Computed values

In2PN (P-4m2) | DFT-HSE06 (remark: doubtful: it includes the strain energy of another functional's geometry) | formation energy referenced to the F-43m phases of InP and InN: 165.3 meV per atom